[ωB97X-D3(BJ)] gaseous SiH(NHtBu)2⁺, singlet, cation of: bis(tert-butylamido)hydridosilicon: zero-point energy = 7.894 eV
[RPBE ΔSCF on r2SCAN+rVV10 geometries] gaseous ozone (O3), O atom (bonded to O; one of 2 alike), molecule in isolation: binding energy Eb of the oxygen 1s level with respect to the vacuum level on a scale anchored to one measured peak = 541.58 eV, O 1s BE shift from O with 2 bonded H neighbors in H2O vapor = 1.68 eV
[harmonic transition-state theory on r2SCAN+rVV10//rev-vdW-DF2] SiCl(CH3)3* dissociation to Si(CH3)3* + Cl* at the (0001) surface of ruthenium (remark: the same calculation in rev-vdW-DF2 missed its lab check on barriers): log10 of the forward rate coefficient in s⁻¹ at 200 °C = 6.1, log10 of the forward rate coefficient in s⁻¹ at 300 °C = 7.1, log10 of the forward rate coefficient in s⁻¹ at 400 °C = 7.9, log10 of the backward rate constant in site⁻¹ s⁻¹ at 300 °C and unit coverages = -4.6, common logarithm of the reaction probability per molecule striking the surface from the gas at 300 °C = -1.4
[RPBE//r2SCAN+rVV10] otherwise clean Si0.5Ge0.5(001)(2×1) of an unrelaxed epilayer lattice-locked to silicon, −2.0% biaxial strain, reaction H* + H* → H2(g) (recombinative desorption) at neighbouring atoms of two dimers in one row (Si-H and Si-H), surface supercell of 2.36 nm² (remark: r2SCAN+rVV10 missed its lab check on barriers; a higher saddle may lie on the way; one random arrangement of the alloy): Ea = 2.16 eV, reverse barrier height with respect to the products in their adsorbed state = 0.71 eV
[ωB97M-V//ωB97X-D3(BJ)] gas-phase fragmentation [Si2H5Cl]⁺ → [SiH2Cl]⁺ + SiH3, parent molecule: chlorodisilane (remark: not checked against measurements): dissociation energy at 0 K = 1.49 eV
[PBE0-D3(BJ)//ωB97X-D3(BJ)] gas-phase ion-pair formation e⁻ + InMe(NEtMe) → In(NEtMe)⁺ + CH3⁻ + e⁻ (remark: not checked against measurements): thermochemical onset at 0 K = 7.57 eV
[rev-vdW-DF2] pristine (001) facet of monoclinic-phase WO3, ordered monolayer of the carboxylic acid C11H5F17O2 (R-COOH → RCOO* + H*, R = 1H,1H,2H,2H-perfluorodecyl, H* on a surface anion) (remark: this kind of calculation missed its lab check; at one density or more, protons moved, so the layer isn't quite the equation's product): optimal packing density in terms of energy per molecule, comparing 1.84 and 3.69 = 3.69 molecules/nm²
[ωB97X-D3(BJ)] gaseous CH2BrI⁻, doublet, in loosely held pieces, anion of: bromoiodomethane: Hirshfeld charge q(C) = -0.14 e, Hirshfeld partial charge on each hydrogen atom = 0.05 e, Hirshfeld charge q(Br) = -0.08 e, Hirshfeld charge q(I) = -0.88 e, Hirshfeld spin population on the C atom = 0.74, Hirshfeld Nα − Nβ for each H atom = 0.04
[HSE] Cd2AuAg in No. 225, r2SCAN-optimized geometry (remark: the lattice has imaginary phonons at 295 K in one or more functionals): ρ₀ × λ, isotropic constant electron mean free path = 9.59 ×10⁻¹⁶ Ω m²
[HSE06 + Boltzmann transport with a constant mean free path] mitrofanovite Pt3Te4, r2SCAN-optimized geometry (remark: not checked against measurements; without dispersion, so weakly bound layers or chains may lie too far apart): orbital MR (B ⊥ I, Bλ = 100 T nm, three-axis average) = 1.3 %, orbital MR (B ⊥ I, Bλ = 1000 T nm, three-axis average) = 45 %, ordinary (orbital) longitudinal magnetoresistance averaged over three axes at a field–mean-free-path product of 100 T nm = 1.3 %, ordinary (orbital) longitudinal magnetoresistance averaged over three axes at a field–mean-free-path product of 1000 T nm = 45 %
[rev-vdW-DF2] Pt_Mo in free-standing monolayer 2H-MoS2 (remark: a lower bound, as the guest's own compounds aren't counted; not checked against measurements): ΔEf, neutral charge state, Mo-rich, Pt supplied by fcc Pt = 5.01 eV, ΔEf, neutral charge state, S-rich, Pt supplied by fcc Pt = 2.34 eV
[PW6B95-D3(BJ)//ωB97X-D3(BJ)] product-side complex on the gas-phase ligand-exchange pathway from TiCl4 + AlI3 to TiCl3I + AlClI2, 2S+1 = 1 (remark: not checked against measurements): enthalpy relative to the separated reactants at 298 K = -62.1 kJ/mol
[r2SCAN + Boltzmann transport with electron-phonon scattering] WPt2 in Immm, axes a < b < c (remark: this method missed its lab check): electron-phonon resistivity at 295 K along [100] = 9.18 micro-ohm cm, phonon-limited electrical resistivity along b at 295 K = 19.5 micro-ohm cm, electrical resistivity due to phonon scattering at 295 K, current along c = 36.6 micro-ohm cm, electron-phonon resistivity ρe-ph at 295 K (inverse of the orientationally averaged conductivity) = 16.0 micro-ohm cm, electron mean free path λ at 295 K, from the ρλ product and the phonon-limited resistivity = 5.50 nm
[harmonic transition-state theory on rev-vdW-DF2] H2O(a) + O(a) → 2 OH(a) step at the Mo3Si(110) surface terminated by Si atoms (remark: this method missed its lab check on barriers): log10 of the backward rate constant in site⁻¹ s⁻¹ at 300 °C and unit coverages = 9.1
[r2SCAN+rVV10] SiMe3Cl adsorbed on a free monolayer of WS2, molecular adsorption, coverage 0.72 nm⁻²: closest-contact distance between adsorbate H and surface S atoms not bonded to each other = 2.97 angstrom
[DFT-LDA] Ga-doped tetragonal (P42/nmc) ZrO2 with Ga on 12.5% of cation sites and compensating vacancies on 3.12% of O sites, fully relaxed, single Zr28Ga4O62 SQS (remark: the same calculation in r2SCAN+rVV10 missed its lab check; the polar phase is strongly distorted; the tetragonal cell is distorted, and is tetragonal only on average): total energy difference with respect to the polar Pca2_1 polymorph = -46.9 meV per formula unit
[scalar-relativistic r2SCAN] an isolated pair of neutral F and I atoms, lowest electronic state found, relative to the separate atoms (remark: not checked against measurements): interatomic potential energy U(r) at r = 1.1 Å = 43.37 eV, interatomic potential energy U(r) at r = 1.2 Å = 24.12 eV, interatomic potential energy U(r) at r = 1.3 Å = 12.48 eV, interatomic potential energy U(r) at r = 1.4 Å = 5.512 eV, interatomic potential energy U(r) at r = 1.5 Å = 1.400 eV, interatomic potential energy U(r) at r = 1.6 Å = -0.957 eV
[PBE0-D3(BJ)] gas-phase reaction BiCl2(OiPr) → BiCl2 + OiPr (remark: not checked against measurements): ΔH_diss(298 K) of the bond = 248.6 kJ/mol, reaction entropy at a temperature of 298 K and a pressure of 1 bar = 184 J/(mol K)
[ωB97M-V/SMD//B3LYP-D4] the aqueous oxidation of the Si-H bond of Si(SiH3)(NH2)(OH)-H (a cluster model of silicon with nitrogen) by peracetic acid, 3 further explicit waters, etchant at 1 mol/L, multistep oxidation (remark: this method missed its lab check): electronic energy of the reactant complex relative to the isolated reactants = -37.5 kJ/mol, ΔE‡_el (separated reactants → TS1, Si-O bond formation) = -31.7 kJ/mol, electronic energy ΔE of the addition intermediate referenced to the free reactants = -77.9 kJ/mol, electronic energy of the second transition state relative to the separated reactants (H-O forms, Si-H breaks and O-O breaks) = -17.0 kJ/mol, electronic energy of the product complex relative to the isolated reactants = -534.4 kJ/mol
[PBEsol on r2SCAN+rVV10 geometries] Ruddlesden-Popper phase Sr2TiO4, (001) film, -0.5% epitaxial strain, I4/mmm phase, ideal RP cell axes, a ≤ b (remark: not checked against measurements): mean O Born charge Z* parallel to a = -2.96 e, avg. O Born effective charge (BEC, bb component) = -2.96 e, mean Z*cc(O) = -2.63 e
[a collision-limit estimate on r2SCAN-D4//PBE0-D3(BJ)] gas-phase reaction GaEt3(NH3) → GaEt3 + NH3 (remark: not checked against measurements): log₁₀ of the upper-bound high-pressure-limit rate coefficient in s⁻¹ at 200 °C = 9.4, log₁₀ of the upper-bound high-pressure-limit rate coefficient in s⁻¹ at 300 °C = 10.7, log₁₀ of the upper-bound high-pressure-limit rate coefficient in s⁻¹ at 400 °C = 11.6
[RPBE//rev-vdW-DF2] the reaction Hf(NH)I2* → HfNI2* + H* on Hf/N-terminated HfN(100) (remark: this method puts whole depositions too far uphill; the program warned about an electronic state): ΔE of reaction with adsorbates at infinite separation = -0.07 eV
[r2SCAN + transition-state theory with a kT/h prefactor] regular O atom near the interface of amorphous Al2O3 on β-Ga2O3(-201), 5.4 Å into the amorphous Al2O3 from interface 2, total charge +1, reaction: O-H → H on another O, sought towards the channel's middle (remark: one path at one site in one model; the reactants have a lower arrangement; not checked against measurements): log₁₀ of the forward reaction rate (s⁻¹) including zero-point energy at 125 °C = 8.1, log₁₀ of the forward reaction rate (s⁻¹) including zero-point energy at 400 °C = 10.3
[rev-vdW-DF2] Si(100)-(2×1) surface made up of H–Si–Si–OH dimers with all OH groups on one side of the row, band of the symmetric C-H stretch of CH3 bonded to N (3 modes per cell) at the reacting site after the step O-H* + Hf(NEtMe)4 → O-Hf(NEtMe)3* + HNEtMe, simulation cell of 1.2 nm² (remark: the product may have lower forms): average interatomic distance in the bonds that stretch = 1.109 angstrom